one-shot HSE06 on r2SCAN+rVV10 orbitals and geometries run on a free-standing (100) film of 4 cation layers cut from polar orthorhombic (Pca21) ZrO2, polar axis c, bare (remark: not checked against measurements) finished: energy of the crystal that it was cut from relative to the bulk monoclinic (P21/c) phase = 62.4 meV per cation
r2SCAN+rVV10 run on unsupported 6-cation-layer (011) slab cleaved from ferroelectric o-HfO2 (Pca21), bare slab, polar direction along c (remark: not checked against measurements) finished: energy of the crystal that it was cut from relative to the bulk monoclinic (P21/c) phase = 44.8 meV per cation
HSE06 on r2SCAN+rVV10 geometries run on unsupported (101) nanosheet comprising 3 cationic layers of t-Hf0.5Zr0.5O2 (P42/nmc), indices in the a, b, c = 3.6, 3.6, 5.2 Å setting, Hf/Zr alternating plane by plane, after adsorption of 4 H2O per side per 45 Å² cell (remark: not checked against measurements) finished: energy of the crystal that it was cut from relative to the bulk monoclinic (P21/c) phase = 124.8 meV per cation